## Mg3Hf3Zr in P63/m, (0001) surface, 9.9 Å film
HSE06 results
workfunction: 4.09 eV

## rhombohedral Na1 S2 Zr1 in R3̄m, no. 166, (112̄0) surface, 9.1 Å film
LDA results
remark: doubtful: it includes the strain energy of another functional's geometry
surface energy σ: 0.87 J m-2

## monoclinic Al3 As6 In4 Sb1 in Cm, no. 8
r²SCAN results
length of lattice vector a: 7.340 Å
b lattice parameter: 4.238 Å
lattice parameter c: 24.35 Å

## cubic Ag4 Pd1 Sr1 in F4̄3m, no. 216, neutral oxygen interstitial (Oᵢ), 24-atom cell
SOGGA results
N(E) within ~0.4 eV of EF: 0.304 states/eV per atom

## CuGe3As4 in Pmn21, (010) surface, 13.3 Å film
PET-OMat-S (machine-learned potential) results
surface energy σ: 0.43 J m-2

## MgLaNi2Si2 in P-3m1, neutral Mg-on-La antisite, 24-atom cell
r²SCAN+SOC results
N(E) within ~0.4 eV of EF: 0.525 states/eV per atom

## hexagonal Sc5 Si3 in P6₃/mcm, no. 193, gadolinium at the scandium position (GdSc) (8-fold site), 1 in 20
GGA-PBEsol results
N(E) within ~0.4 eV of EF: 0.699 states/eV per atom
spin polarisation of the electronic states near the Fermi level: 0.45 %
net magnetic moment of the simulation cell (spin only): 7.366 μ_B
maximum local spin moment: 6.994 μ_B

## orthorhombic H2 I1 Li1 Se1 in Pmma, no. 51, neutral vacant hydrogen site (VH), 40-atom cell
CAM-B3LYP results
calculated energy of the lowest unoccupied state relative to the highest occupied state: 4.270 eV
net magnetic moment of the simulation cell (spin only): 1 μ_B
maximum local spin moment: 0.402 μ_B

## tetragonal Al5 Ga1 Ni4 Pt2 in I4mm, no. 107, far pair
HISS results
remark: doubtful: it includes the strain energy of another functional's geometry
energy of the pair relative to the two isolated defects: 0.203 eV

## orthorhombic Al3 Ga1 P3 Sb1 in Amm2, no. 38
GGA-PBEsol results
aggregate compressional wave velocity VP: 6.203 km s⁻¹
polycrystalline transverse sound velocity: 3.487 km s⁻¹
Debye characteristic temperature from elastic data: 410.2 K

## Ag2 Sn1, (100) thin film, about 7 Å thick, with Zr for the outermost Sn
HISS results
workfunction: 3.51 eV

## trigonal As4 Cu4 Sr3 in P3̄m1, no. 164, neutral vacant arsenic site (VAs) (3-fold site), 33-atom cell, from the pure elements
r²SCAN results
defect formation enthalpy ΔHf: 3.88 eV

## orthorhombic Ga2 Sc5 Sn1 in Fmmm, no. 69, zinc at the tin position (ZnSn), 1 in 4
HSE06 results
ΔE_sub: 1.62 eV

## BaAu5 in P6/mmm
HSE06 results
remark: doubtful: it includes the strain energy of another functional's geometry
formation energy: -0.30 eV per atom

## cubic Mo1 V4 Zr1 in F4̄3m, no. 216, neutral vacant molybdenum site (Va_Mo), 24-atom cell
optB88-vdW results
N(E) within ~0.4 eV of EF: 1.363 states/eV per atom

## tetragonal Al1 Sc1 Ti1 Zr1 in P4/nmm, no. 129
GGA-PBEsol results
remark: without LO-TO splitting
highest Γ-point phonon frequency: 284 cm⁻¹

## cubic Cu2 Ti1 in Fd3̄m, no. 227
r²SCAN+rVV10 results
N(E) within ~0.4 eV of EF: 0.816 states/eV per atom
spin polarisation of the electronic states near the Fermi level: 21.11 %
maximum local spin moment: 1.403 μ_B

## monoclinic Cu2 Ni1 Ti1 in P2₁/m, no. 11
SevenNet-0 (machine-learned potential) results
remark: doubtful: it relaxed to a cell whose proportions differ from the given one's by over 8%
Hill shear modulus: 27.22 GPa
isotropic Young's modulus in the Voigt–Reuss–Hill (VRH) scheme: 76.57 GPa
νH: 0.406
aggregate compressional wave velocity VP: 4.714 km s⁻¹
polycrystalline transverse sound velocity: 1.873 km s⁻¹
Debye characteristic temperature from elastic data: 272.2 K

## tetragonal Hf5 N4 in I4/m, no. 87, (100) surface, 3.5 Å film
BLYP results
remark: doubtful: it includes the strain energy of another functional's geometry
surface energy σ: 1.75 J m-2

## Ni3 Sc2 Y1, (110) thin film, about 9 Å thick, with Ti for the outermost Sc
GGA-PBEsol results
workfunction: 3.48 eV

## LaGa2Si2 in P-3m1
GGA-PBEsol results
N(E) within ~0.2 eV of EF: 0.412 states/eV per atom

## wolframite-type ScTaO₄
GGA-PBEsol results
formation energy: -3.26 eV per atom

## monoclinic K2 Li2 O4 Rh1 in C2/m, no. 12
optB88-vdW results
maximum local spin moment: 0.573 μ_B

## tetragonal YNbO₄, rhenium at the niobium position (ReNb), 1 in 8
DD-RSH-CAM results
calculated energy of the lowest unoccupied state relative to the highest occupied state: 4.151 eV
net magnetic moment of the simulation cell (spin only): 2 μ_B
maximum local spin moment: 1.063 μ_B